formula & space group & method & remark & energy of mixing from HfTiN2 and HfMoN2 in the P-6m2 structure [meV/atom] \\
\hline
Hf3TiMo2N6 & P-62m, #189 & rSCAN & doubtful: it includes the strain energy of another functional's geometry & -52.81 \\